Calculated properties

GGA-PBEsol predicts that Ga1 Rh1 Zn2 (P2$_{1}$/m, monoclinic) has a formation energy of -0.4 eV atom⁻¹.
HSE predicts that Ba4 Ge3 Si1 (Cm, monoclinic) has a formation energy of -0.6 eV atom⁻¹.
SCAN predicts that Ge1 Ni1 Pt1 Si1 (Pm, monoclinic) (remark: doubtful: it includes the strain energy of another functional's geometry) has a formation energy of -0.6 eV atom⁻¹.
RPA@r2SCAN predicts that C2 Hf1 W2 (R-3m, rhombohedral) (remark: doubtful: it includes the strain energy of another functional's geometry) has a formation energy of -0.4 eV atom⁻¹.
r²SCAN predicts that Au1 Cu1 Ni2 Sn4 (P-3m1, trigonal) has a formation energy of -0.2 eV atom⁻¹.
GGA-PBEsol predicts that C6 Hf1 Si4 Zr1 (Cm, monoclinic) has a formation energy of -0.1 eV atom⁻¹.
HSE predicts that Al4 Pb1 (P-3m1, trigonal) (remark: doubtful: it includes the strain energy of another functional's geometry) has a formation energy of 0.2 eV atom⁻¹.
LDA gives Co1 Mn1 Ni2 (C2/m, monoclinic) (remark: doubtful) a formation energy of 0.0 eV atom⁻¹.
PET-MAD-S 1.6 (machine-learned potential) predicts that hexagonal WC (P-6m2, hexagonal) has a formation energy of -0.2 eV atom⁻¹. In the lab, it shows a formation enthalpy of -38.1 kJ/mol (hexagonal, 298 K, error above 10%).
AM05 gives Ca2 P3 Pd2 Pt2 (I-4m2, tetragonal) (remark: doubtful: it includes the strain energy of another functional's geometry) a formation energy of -1.0 eV atom⁻¹.
LDA predicts that F6 Ga1 Sn1 Tl1 (P3, trigonal) has a formation energy of -2.6 eV atom⁻¹.
r²SCAN predicts that Al1 Au3 Ga4 Sr2 (P-4m2, tetragonal) has a formation energy of -0.6 eV atom⁻¹.
GGA-PBEsol gives C14 Mo$_{2}$Co$_{3}$Si a formation energy of -0.4 eV atom⁻¹.
BLYP predicts that Al6 Co2 Ni1 Rh2 Ru1 (Pmm2, orthorhombic) (remark: doubtful: it includes the strain energy of another functional's geometry) has a formation energy of -0.8 eV atom⁻¹.
PET-OMat-S (machine-learned potential) predicts that Ga1 Ir1 Ru1 Zn1 (F-43m, cubic) has a formation energy of -0.2 eV atom⁻¹.
r²SCAN predicts that Cd1 O3 Pb2 (I4/mmm, tetragonal) has a formation energy of -1.2 eV atom⁻¹.